compound; space group; system; functional; energy difference ΔE with respect to the unstrained lattice [meV per atom]; uniaxial stress (tension positive) [GPa]
ordered Sr0.5Ca0.5RuO3; #44; -1.5% uniaxial strain along [100]; SevenNet-l3i5 (machine-learned potential); 1.267; -2.226